crystal & space group & method & polycrystalline shear modulus in the Voigt-Reuss-Hill approximation [GPa] & isotropic Young's modulus in the Voigt–Reuss–Hill (VRH) scheme [GPa] \\
\hline
Cd6S2SeTe3 & Cm & Stillinger-Weber (force field) & 26.08 & 66.43 \\
ScInYN3 & C2/m & PET-OMat-S (machine-learned potential) & 100.4 & 248.9 \\